Computed values

Within r²SCAN+rVV10, perovskite BaTiO3 with 6 La for Ba and 6 Al for Ti in 8 formula units (one quasi-random cell, stress-free, space group Ama2, pseudocubic axes a ≤ b ≤ c) (remark: this method missed its lab check) is found to have a soft-mode frequency along a of 168 cm-1, a soft-mode frequency along b of 172 cm-1, a soft-mode frequency along c of 172 cm-1, a soft-mode share of the ionic permittivity along a of 0.45, a soft-mode share of the ionic permittivity along b of 0.24 and a soft-mode share of the ionic permittivity along c of 0.24.
Within r²SCAN+rVV10, Bi/Li-substituted BaTiO3 in the perovskite structure (1 Ba-site Bi and 1 Ba-site Li per 8 f.u.) (most favorable arrangement found, cell and ions relaxed, space group P4mm, referred to pseudo-cubic axes a ≤ b ≤ c) (remark: this method missed its lab check; the cell is polar, so this may be a frozen ferroelectric's response) is found to have a soft-mode frequency along a of 83 cm-1, a soft-mode frequency along b of 83 cm-1, a soft-mode frequency along c of 179 cm-1, a soft-mode share of the ionic permittivity along a of 0.39, a soft-mode share of the ionic permittivity along b of 0.39 and a soft-mode share of the ionic permittivity along c of 0.30.
the Ruddlesden-Popper phase Ba5Sn4O13 (stress-free I4/mmm crystal, undistorted RP cell directions, a no longer than b) was studied in LDA (remark: the same calculation in r2SCAN+rVV10 missed its lab check), where its soft-mode frequency along a equals 127 cm-1, its soft-mode frequency along b equals 127 cm-1, its soft-mode frequency along c equals 137 cm-1, its soft-mode share of the ionic permittivity along a equals 0.40, its soft-mode share of the ionic permittivity along b equals 0.40 and its soft-mode share of the ionic permittivity along c equals 0.35.
(Er, Ta) co-doped rutile TiO2 with 1 Er and 1 Ta on Ti sites in 16 formula units (energetically most favorable arrangement found, stress-free monoclinic cell (Cm), referred to ideal rutile axes with a ≤ b) was studied in r²SCAN+rVV10 (remark: this method missed its lab check; the rutile cell can't hold a distortion that may lower it; functionals disagree on how polar it is; the cell is polar, so this may be a frozen ferroelectric's response; undoped rutile TiO2 comes out much too soft), where its soft-mode frequency along a equals 27 cm-1, its soft-mode frequency along b equals 27 cm-1, its soft-mode frequency along c equals 76 cm-1, its soft-mode share of the ionic permittivity along a equals 0.47, its soft-mode share of the ionic permittivity along b equals 0.47 and its soft-mode share of the ionic permittivity along c equals 0.31.
Within r²SCAN+rVV10, a perovskite cell of 8 BaTiO3 units with 2 of its barium atoms replaced by lead (single SQS, zero stress, space group Cm, pseudocubic a ≤ b ≤ c) (remark: this method missed its lab check; the cell is polar, so this may be a frozen ferroelectric's response) is found to have a soft-mode frequency along a of 56 cm-1, a soft-mode frequency along b of 56 cm-1, a soft-mode frequency along c of 56 cm-1, a soft-mode share of the ionic permittivity along a of 0.11, a soft-mode share of the ionic permittivity along b of 0.11 and a soft-mode share of the ionic permittivity along c of 0.34.
Within LDA, Ruddlesden-Popper Ca4Ti3O10 ((001) film at 0% biaxial strain, space group P21/c, the ideal Ruddlesden-Popper cell's axes a ≤ b) (remark: the same calculation in r2SCAN+rVV10 missed its lab check; the Ruddlesden-Popper cell can't hold tilts that may lower it; r2SCAN+rVV10 missed a lab check of how strain shifts anatase's soft mode) is found to have a soft-mode frequency along a of 93 cm-1, a soft-mode frequency along b of 93 cm-1, a soft-mode frequency along c of 234 cm-1, a soft-mode share of the ionic permittivity along a of 0.12, a soft-mode share of the ionic permittivity along b of 0.12 and a soft-mode share of the ionic permittivity along c of 0.27.
Within PBEsol, perovskite CaTiO3 with 4 Na for Ca and 4 Nb for Ti in 8 formula units (one quasi-random cell, stress-free, space group P1, pseudocubic axes a ≤ b ≤ c) (remark: the same calculation in r2SCAN+rVV10 missed its lab check; the perovskite cell's tilts and polarity may come from its cation order; the cell is polar, so this may be a frozen ferroelectric's response) is found to have a soft-mode frequency along a of 70 cm-1, a soft-mode frequency along b of 66 cm-1, a soft-mode frequency along c of 79 cm-1, a soft-mode share of the ionic permittivity along a of 0.15, a soft-mode share of the ionic permittivity along b of 0.28 and a soft-mode share of the ionic permittivity along c of 0.39.
the perovskite phase of CaZrO3 (0% biaxial strain in the (001) film plane, Pnma symmetry, axes of the pseudocubic cell with a ≤ b) was studied in r²SCAN+rVV10 (remark: this method missed its lab check; r2SCAN+rVV10 missed a lab check of how strain shifts anatase's soft mode), where its soft-mode frequency along a equals 125 cm-1, its soft-mode frequency along c equals 125 cm-1, its soft-mode share of the ionic permittivity along a equals 0.11 and its soft-mode share of the ionic permittivity along c equals 0.12.
Within r²SCAN+rVV10, (Al, Li)-codoped rock-salt MgO (1 Al and 1 Li replacing Mg, 16 formula units) (most favorable arrangement found, cell and ions relaxed, space group I4/mmm, referred to pseudo-cubic axes a ≤ b ≤ c) (remark: this method missed its lab check) is found to have a soft-mode frequency along a of 384 cm-1, a soft-mode frequency along b of 384 cm-1, a soft-mode frequency along c of 229 cm-1, a soft-mode share of the ionic permittivity along a of 0.26, a soft-mode share of the ionic permittivity along b of 0.26 and a soft-mode share of the ionic permittivity along c of 0.17.
N-substituted BaZrO3 perovskite (2 N replacing O, 1 O vacancy, 8-f.u. cell) (most stable of the arrangements considered, mechanically free, symmetry Pm, pseudocubic a, b, c from shortest to longest) was studied in PBEsol (remark: the same calculation in r2SCAN+rVV10 missed its lab check; functionals disagree on whether it's polar; the cell is polar, so this may be a frozen ferroelectric's response; its symmetry isn't settled), where its soft-mode frequency along a equals 111 cm-1, its soft-mode frequency along b equals 116 cm-1, its soft-mode frequency along c equals 93 cm-1, its soft-mode share of the ionic permittivity along a equals 0.13, its soft-mode share of the ionic permittivity along b equals 0.10 and its soft-mode share of the ionic permittivity along c equals 0.25.
Within PBEsol, perovskite SrHfO3 with 1 Zn for Hf and 2 La for Sr in 8 formula units (lowest arrangement found, stress-free, space group P1, pseudocubic axes a ≤ b ≤ c) (remark: the same calculation in r2SCAN+rVV10 missed its lab check) is found to have a soft-mode frequency along a of 127 cm-1, a soft-mode frequency along b of 226 cm-1, a soft-mode frequency along c of 213 cm-1, a soft-mode share of the ionic permittivity along a of 0.17, a soft-mode share of the ionic permittivity along b of 0.13 and a soft-mode share of the ionic permittivity along c of 0.07.
Within PBEsol, the perovskite phase of PbTiO3 ((110)-oriented Pm film, misfit strain um = -2%, pseudocubic lattice vectors ordered a ≤ b) (remark: the same calculation in r2SCAN+rVV10 missed its lab check; the cell is polar, so this may be a frozen ferroelectric's response; r2SCAN+rVV10 missed a lab check of how strain shifts anatase's soft mode) is found to have a soft-mode frequency along a of 79 cm-1, a soft-mode frequency along b of 79 cm-1, a soft-mode frequency along c of 68 cm-1, a soft-mode share of the ionic permittivity along a of 0.74, a soft-mode share of the ionic permittivity along b of 0.22 and a soft-mode share of the ionic permittivity along c of 0.83.